Simulation summary

gas-phase reaction PhEt → cyclo[C(CH2)CHCHCHCHCH] + CH3, PhEt: ethylbenzene by a collision-limit estimate on r2SCAN-D4//PBE0-D3(BJ) with Lindemann falloff (remark: not checked against measurements) → log10 of the upper limit to the rate constant in s⁻¹ at 300 °C in 100 Pa of N2 -7.6
antiparallel bilayer SnSe2 with eclipsed interfacial anions (AbC CbA stacking), +4% equibiaxial strain, bottom-up stacking notation, uppercase anions by rev-vdW-DF2 (remark: not checked against measurements; sensitive to the choice of valence shells) → total energy relative to the AbC AcB stacking 148.89 meV per unit cell, vdW gap d_vdW (atomic plane to atomic plane) 3.829 Å
Pca2₁ ZrO2 with In on 12.5% and Nb on 12.5% of the cation sites, stress-free, single Zr24In4Nb4O64 special quasirandom structure, collective polarization reversal through the Pbcm intermediate with oxygen crossing the cation planes by r2SCAN+rVV10 → volume per cation site at the transition state 32.98 Å³, calculated electronic band gap (at the transition state) 3.6 eV
C-for-O substitution in the W(110)/a-Al2O3/W(110) stack (excess O: 6.2 nm⁻²), 1.2 Å from the terminating plane of the electrode at interface 1, local bonding 1 Al + 3 W, density per area 8.8×10¹³ cm⁻² by LAK (remark: one site in one model; unstable Bader basins) → number of electrons transferred from the defect to the electrode (Bader) -0.39, carbon Bader charge -1.89 e
bare Ru(0001) versus methylated amorphous SiO2 (a model of SiOCH), with 2.8 Si-CH3 and 1.4 OH per nm², initial uptake of tricarbonyl(trimethylenemethane)ruthenium after the inhibitor 1,2,4-triazole (100 Pa; a full layer wherever it stays), precursor at 10 Pa by transition-state theory on rev-vdW-DF2//r2SCAN+rVV10 (no better than guessing on published processes) (remark: this method missed its lab check on sticking probabilities; first steps on ideal surfaces, not a film's selectivity; one patch of a glass that a learned potential made; the limits are for a further step that takes 1 s or no time; the slab may have a lower form; this approach missed its lab check on selectivity; uptake on Ru(0001) may be too high; uptake on SiOCH may be too low) → lower limit of log_10[R_uptake(Ru(0001))/R_uptake(SiOCH)] at 250 °C -0.1, lower limit of log_10[R_uptake(Ru(0001))/R_uptake(SiOCH)] at 350 °C -1.4, upper limit of log10 of the uptake rate on Ru(0001) over that on SiOCH at 250 °C 2.3, upper limit of log10 of the uptake rate on Ru(0001) over that on SiOCH at 350 °C 4.2
F interstitial in 3:2:1 (In:Ga:Zn) amorphous In-Ga-Zn oxide, site occupied as fluoride at defect charge -1, F lying 1.93 Å from one Ga and 2.29 and 2.58 Å from two In cations, electron chemical potential at the CBM, ½F2 reference state by r2SCAN (remark: a learned potential made the glass; not checked against measurements; one site in one model) → formation energy in charge state -1 -3.08 eV
N out-diffusion at the Ru(0001) surface, absorbed N (up to 2.15 Å deep) to adsorbed, each in its lowest-energy site, 1.7 atoms/nm² by BEEF-vdW + harmonic transition-state theory on rescaled rev-vdW-DF2 geometries and vibrations → log₁₀[k(200 °C)/s⁻¹] 8.0, log₁₀[k(300 °C)/s⁻¹] 8.9, log₁₀[k(400 °C)/s⁻¹] 9.5
clean amorphous HfO2, tetrakis(ethylmethylamido)hafnium adsorbed, lateral cell area: 1.19 nm² by transition-state theory on ωB97M-V//r2SCAN+rVV10 (remark: not checked against measurements; crowded by its periodic images; one patch of a glass that a learned potential made; the adsorbed molecule has a nearly broken bond) → Arrhenius activation energy of molecular desorption at 250 °C 3.88 eV, log10 of the molecular desorption rate constant in s⁻¹ at 150 °C -24.0, log10 of the molecular desorption rate constant in s⁻¹ at 250 °C -15.1, log10 of the molecular desorption rate constant in s⁻¹ at 350 °C -9.1, log10 of the molecular desorption rate constant in s⁻¹ at 450 °C -4.8
corundum (Al2O3), Fe substitutional on Al (FeAl), total magnetic moment 5 μB for q = 0 and 4 μB for q = -1 by r2SCAN + one-dimensional multiphonon theory with HSE06 coupling (remark: from an extrapolated curve; other routes probably dominate; such values missed their lab check badly, and real capture can be far faster) → direct multiphonon electron capture cross-section at room temperature, charge state 0 1.1e-22 cm²
[1-10]-axis (112) symmetric tilt GB in rutile-structured TiO2 by r2SCAN (remark: may depend on the cell's size) → shortest distance between two oxygen atoms 2.29 Å, O-Ti distance of closest approach 1.80 Å, shortest distance between two titanium atoms 2.81 Å
an adlayer of CH3 on Rh(111), 1.01 nm² cell by optB88-vdW//rev-vdW-DF2 → average adsorption energy per adsorbate at a coverage of 9.9 nm⁻² (negative if bound) -1.74 eV
Σ11 (113)[1-10] symmetric tilt grain boundary in diamond-cubic Ge by r2SCAN → shortest distance between two germanium atoms 2.42 Å
amorphous SiO2 slab bearing 4.1 OH per square nanometer of surface, band of the symmetric C-H stretch of CH3 bonded to N (2 modes per cell) at the reacting site after the step O-H* + SiMe3(NMe2) → O-SiMe2(NMe2)* + CH4, lateral cell size 1.5 nm² by PBEsol (remark: not checked against measurements; one small patch, and a learned potential made the glass; the product may have lower forms) → infrared intensity I⊥ (per cell, field perpendicular to the surface plane) 10 km/mol
RuAl (Pm-3m), randomly placed Al atoms on Ru sites, 6.1 per 100 lattice sites, or 12% of the Ru sites by r2SCAN on PBEsol geometries → electronic density of states at the Fermi energy, N(EF) 0.51 states/(eV atom)
amorphous In-Ga-Zn oxide (In:Ga:Zn = 1:1:2), Zn atom (neighbours O at 1.90, 1.98, 2.02 and 2.06 Å; nearest metal Zn at 3.05 Å; 2.55 Å from the defect) at interstitial H (charge +1; as a hydroxyl; nearest metals Zn at 2.5 Å, Zn at 2.6 Å, In at 2.8 Å, Zn at 2.8 Å and Zn at 2.9 Å) by LAK on r2SCAN geometries (remark: such values missed their lab check; a learned potential made the glass; the sign means little, as η is near 1) → ⁶⁷Zn quadrupole coupling constant (C_Q) 16.1 MHz, asymmetry ηQ of the quadrupole coupling tensor 0.89
Nb (Im-3m, no. 229), exchange of a solute Mn atom with a neighboring Nb vacancy, d = 2.86 Å, Δ(x, y, z) = (0.5, 0.5, 0.5) in fractional coordinates by r2SCAN (remark: not checked against measurements) → migration energy Em 0.90 eV
single N-for-O substitution in a low-density model of amorphous InGaZnO4 at 5.53 g/cm³, n-type limit (EF at the CBM), chemical potentials set by ½N2 and ½O2, original first shell of the O site: Zn at 1.96 Å, In at 2.05 and 2.07 Å by HISS (remark: a learned potential made the glass; not checked against measurements, and a related check on crystals missed; a single hole may be bound too weakly; one site in one model) → formation energy in charge state 0 4.47 eV
single gas-phase pair of neutral Mg and Sr atoms, lowest electronic state found, interaction energy divided by the bare nuclear Coulomb repulsion by scalar-relativistic r2SCAN (remark: not checked against measurements) → V(r)/[Z₁Z₂e²/(4πε₀r)] at a separation of 0.5 Å 0.0729, V(r)/[Z₁Z₂e²/(4πε₀r)] at a separation of 0.6 Å 0.0502, V(r)/[Z₁Z₂e²/(4πε₀r)] at a separation of 0.7 Å 0.0347, V(r)/[Z₁Z₂e²/(4πε₀r)] at a separation of 0.8 Å 0.0251, V(r)/[Z₁Z₂e²/(4πε₀r)] at a separation of 0.9 Å 0.0190, V(r)/[Z₁Z₂e²/(4πε₀r)] at a separation of 1 Å 0.0149
Si(100)-(2×1):H with one H on each dimer atom, etch step (*Si)2(*SiH)SiH + CF2(g) → (*Si)(*SiH)SiH-CF2-*Si (CF2 inserting into the Si-Si back bond), lateral cell area of 1.18 nm² by ωB97M-V//r2SCAN+rVV10 (remark: not checked against measurements) → ΔE_ads before reaction (negative if bound) -0.22 eV, reaction energy ΔEr from the isolated reactants to the product -1.68 eV
Br2 on clean W(110), coverage 0.88 per nm², reacted: split into 2 × Br (on W), 1 Br-Br bond opened by r2SCAN+rVV10 → adsorption energy contribution from nonlocal vdW correlation -0.44 eV
solid Pb(C9H10NS2)2 (C9H10NS2 has SMILES CN(Cc1ccccc1)C(=S)[S-]), molecular crystal, space group P2/c, 2 formula units per primitive cell by PBE0-D4//rev-vdW-DF2 (remark: the same calculation in rev-vdW-DF2 missed its lab check on differences between like compounds) → vibrationless sublimation energy Δ_subE at 0 K 207.3 kJ/mol, latent heat of sublimation at 298 K, estimated by subtracting 2RT from the static energy 202.4 kJ/mol, D4 dispersion contribution to the static sublimation energy 199.7 kJ/mol
2H-MoS2:As (P63/mmc, [As] = 3.7×10²⁰ cm⁻³, 1% of S sites), bulk layered compound, periodic impurities in the neutral charge state, lattice vectors from r2SCAN+rVV10 before doping, SOC off by TASK on r2SCAN+rVV10 geometries (remark: not checked against measurements) → rigid-band Fermi energy measured downward from the valence band edge of the dopant-free host at matched hole density 0.252 eV, density of states at EF with the host bands unperturbed and EF shifted to give the same hole concentration 2.2e+21 per eV per cm³
anosovite-type Ta3N5, W substitutional on Ta (WTa), occupying 8f with 6 N neighbours at an average 2.09 Å by r2SCAN with HSE06 band edges → ZPL (h⁺ capture at q = 0) 2.12 eV, Franck–Condon shift for hole capture at charge 0 0.31 eV, average phonon energy for hole capture in charge state 0 77 meV, Huang–Rhys factor (lower bound) for hole capture in the 0 charge state 4.1, classical hole capture barrier (q = 0) 2.62 eV, 300 K emission peak width (FWHM) for capture of a VBM hole by the 0 charge state 0.38 eV
Σ83(735)[11-2] symmetric tilt grain boundary in fcc aluminum by r2SCAN → radius of the largest empty sphere, measured to the nearest atom center 2.26 Å